First-principles data

Q: What does harmonic transition-state theory on optB88-vdW//rev-vdW-DF2 give for the reaction Ta(N(CH3)2)2N* + H* → Ta(N(CH3)2)N* + HN(CH3)2* on N-terminated ε-TaN(10-11) (remark: the same calculation in rev-vdW-DF2 missed its lab check on barriers; the saddle is only one stage's, and another may be higher; DFT didn't follow the whole path)?
A: The base-10 logarithm of the per-site forward rate constant in s⁻¹ at 200 °C and unit coverages is -11.8, the base-10 logarithm of the per-site forward rate constant in s⁻¹ at 300 °C and unit coverages is -7.3, the base-10 logarithm of the per-site forward rate constant in s⁻¹ at 400 °C and unit coverages is -4.2 and the lg(k_rev/s⁻¹) at 300 °C, site-normalised, unit coverages is 4.5.

Task: estimate the harmonic transition-state theory on RPBE//rev-vdW-DF2 result for the elementary step cyclo[C(C(C)(CH₂))CCHC(CH₃)(O)CHCH]* -> cyclo[C(C(C)(CH₂))CCC(CH₃)(O)CHCH]* + H* on the Ru(101̄1) surface.
Answer: log10 k_f(200 °C) in s⁻¹ 7.9, log10 k_f(300 °C) in s⁻¹ 8.9, log10 k_f(400 °C) in s⁻¹ 9.6 and lg(k_rev/s⁻¹) at 300 °C, site-normalised, unit coverages 7.1

Task: estimate the harmonic transition-state theory on RPBE//rev-vdW-DF2 result for the reaction Mo((CH3)3CN)(NH3)* → Mo((CH3)3CNH)(NH2)* on Mo/N-terminated β-Mo2N(001).
Answer: log10 k_f(200 °C) in s⁻¹ 0.4, log10 k_f(300 °C) in s⁻¹ 2.5 and log10 k_f(400 °C) in s⁻¹ 4.0

Task: estimate the harmonic transition-state theory on RPBE//rev-vdW-DF2 result for CH₃CH* dissociation to CH₃C* + H* at the (110) surface of molybdenum.
Answer: log10 k_f(200 °C) in s⁻¹ 13.0, log10 k_f(300 °C) in s⁻¹ 13.1, log10 k_f(400 °C) in s⁻¹ 13.1 and lg(k_rev/s⁻¹) at 300 °C, site-normalised, unit coverages 4.2

Q: What does harmonic transition-state theory on r2SCAN+rVV10//rev-vdW-DF2 give for CH₃O* dissociation to HCHO* + H* at the (211) surface of rhodium (remark: the same calculation in rev-vdW-DF2 missed its lab check on barriers; the slab's lower magnetic state isn't used)?
A: The log10 k_f(200 °C) in s⁻¹ is 7.8, the log10 k_f(300 °C) in s⁻¹ is 8.6, the log10 k_f(400 °C) in s⁻¹ is 9.2 and the lg(k_rev/s⁻¹) at 300 °C, site-normalised, unit coverages is 6.3.

Q: What does harmonic transition-state theory on optB88-vdW//rev-vdW-DF2 give for surface decomposition of CH₃CH₂CH₂* to CH₃CHCH₂* + H* on the Al termination of Al₃Ta(110) (remark: the same calculation in rev-vdW-DF2 missed its lab check on barriers)?
A: The log10 k_f(200 °C) in s⁻¹ is 2.9, the log10 k_f(300 °C) in s⁻¹ is 4.7, the log10 k_f(400 °C) in s⁻¹ is 6.0 and the lg(k_rev/s⁻¹) at 300 °C, site-normalised, unit coverages is 10.7.

Task: estimate the harmonic transition-state theory on RPBE//rev-vdW-DF2 result for the reaction cyclo[C(CH2)CHCHCHCH]* + O* → cyclo[C(CH)CHCHCHCH]* + OH* on Ir(211).
Answer: base-10 logarithm of the per-site forward rate constant in s⁻¹ at 200 °C and unit coverages -5.7, base-10 logarithm of the per-site forward rate constant in s⁻¹ at 300 °C and unit coverages -2.5, base-10 logarithm of the per-site forward rate constant in s⁻¹ at 400 °C and unit coverages -0.2 and lg(k_rev/s⁻¹) at 300 °C, site-normalised, unit coverages 2.5

Task: estimate the harmonic transition-state theory on r2SCAN+rVV10//rev-vdW-DF2 result for surface decomposition of OSiO* to SiO* + O* on the Si termination of NbSi₂(101̄2) (remark: the same calculation in rev-vdW-DF2 missed its lab check on barriers; the surface itself rearranges; the barrier may be too low, as DFT didn't follow the whole path).
Answer: log10 k_f(200 °C) in s⁻¹ 5.1, log10 k_f(300 °C) in s⁻¹ 6.5, log10 k_f(400 °C) in s⁻¹ 7.4 and lg(k_rev/s⁻¹) at 300 °C, site-normalised, unit coverages 6.4

Q: What does harmonic transition-state theory on r2SCAN+rVV10//rev-vdW-DF2 give for CH₂CHCCH* dissociation to CH₂CHCC* + H* at the (111) surface of copper (remark: the same calculation in rev-vdW-DF2 missed its lab check on barriers)?
A: The log10 k_f(200 °C) in s⁻¹ is -1.2, the log10 k_f(300 °C) in s⁻¹ is 1.6, the log10 k_f(400 °C) in s⁻¹ is 3.6, the lg(k_rev/s⁻¹) at 300 °C, site-normalised, unit coverages is 3.6 and the base-10 logarithm of the reactive sticking coefficient at 300 °C is -0.2.

Task: estimate the harmonic transition-state theory on RPBE//rev-vdW-DF2 result for the reaction Al(CH3CH(CH2)CH3)* → Al* + CH3CH(CH2)CH3* on Al/Sc-terminated Al3Sc(111) precovered with 13.8 Al per nm² (1.16 nm² cell).
Answer: log10 k_f(200 °C) in s⁻¹ 2.6, log10 k_f(300 °C) in s⁻¹ 4.3, log10 k_f(400 °C) in s⁻¹ 5.5 and lg(k_rev/s⁻¹) at 300 °C, site-normalised, unit coverages 9.7

Task: estimate the harmonic transition-state theory on r2SCAN+rVV10//rev-vdW-DF2 result for Ir(CH₂CHCH₂)(CH₂CCH₂)* → Ir(CH₂CHCH₂)* + CH₂CCH₂* on Si-terminated IrSi(011) (lattice parameters b < a < c) (remark: the same calculation in rev-vdW-DF2 missed its lab check on barriers).
Answer: log10 k_f(200 °C) in s⁻¹ 4.1, log10 k_f(300 °C) in s⁻¹ 5.7, log10 k_f(400 °C) in s⁻¹ 6.8 and lg(k_rev/s⁻¹) at 300 °C, site-normalised, unit coverages 7.2

Q: What does harmonic transition-state theory on RPBE//rev-vdW-DF2 give for Al(CH₃)₃* → Al(CH₃)₂* + CH₃* on Al-terminated γ-TiAl(110)?
A: The log10 k_f(200 °C) in s⁻¹ is 11.8, the log10 k_f(300 °C) in s⁻¹ is 11.9, the log10 k_f(400 °C) in s⁻¹ is 11.9, the lg(k_rev/s⁻¹) at 300 °C, site-normalised, unit coverages is 9.8 and the base-10 logarithm of the reactive sticking coefficient at 300 °C is -5.2.